DFT results

We ran r2SCAN+rVV10 on SiH3(NiPr2) on a fluorinated monoclinic HfO2(001) slab with 7.6 F in bridging sites per nm² (molecular adsorption, coverage 0.95 nm⁻²) (remark: one of several forms of this termination; the surface is metastable, as it has a lower form) and found that its adsorption-induced deformation energy of the surface is 0.09 eV, its deformation energy of the adsorbate is 0.08 eV, its interaction energy of the deformed adsorbate and surface is -1.13 eV and its nonlocal dispersion contribution to the adsorption energy is -0.47 eV. When Hf(OMe)4 adsorbed on Si0.5Ge0.5(100)-(2×1), with one H on each dimer atom (coverage 0.82 per nm², intact) is calculated with r2SCAN+rVV10 (remark: one random arrangement of the alloy; at best metastable, as a reacted form is lower in r2SCAN+rVV10), the adsorption-induced deformation energy of the surface is 0.02 eV, the deformation energy of the adsorbate is 0.12 eV, the interaction energy of the deformed adsorbate and surface is -0.68 eV and the nonlocal dispersion contribution to the adsorption energy is -0.45 eV. We ran r2SCAN+rVV10 on CH3/Ge(100)-p(2×2), clean surface with buckled dimers (molecular adsorption, coverage 0.78 nm⁻²) and found that its adsorption-induced deformation energy of the surface is 0.67 eV, its deformation energy of the adsorbate is 0.32 eV, its interaction energy of the deformed adsorbate and surface is -3.43 eV, its nonlocal dispersion contribution to the adsorption energy is -0.11 eV, its change in zero-point energy upon adsorption is 0.17 eV and its highest harmonic wavenumber of the adsorbate is 3132 cm⁻¹. We ran r2SCAN+rVV10 on benzotriazole adsorbed on bare α-Al2O3(0001) (molecular adsorption, coverage 0.73 nm⁻²) and found that its adsorption-induced deformation energy of the surface is 0.64 eV, its deformation energy of the adsorbate is 0.19 eV, its interaction energy of the deformed adsorbate and surface is -2.89 eV and its nonlocal dispersion contribution to the adsorption energy is -0.28 eV.